Simulation summary

Q: What does PBEsol give for the band of the Hf-O stretch of OH bonded to Hf (one mode per cell) at the reacting site after the step (O)2Hf(NEtMe)2* + H2O → (O)2Hf(NEtMe)(OH)* + HNEtMe (earlier: Hf(NEtMe)4 binds at O-H and loses NEtMe as HNEtMe, then the grafted group loses NEtMe as HNEtMe to another O-H) on amorphous SiO2 surface with 4.1 OH groups per nm² (computational cell 1.5 nm² in area) (remark: not checked against measurements; one small patch, and a learned potential made the glass; the product may have lower forms; less sure, as it couples to atoms that were held)?
A: The per-cell infrared absorption intensity for light polarized normal to the surface is 67 km/mol.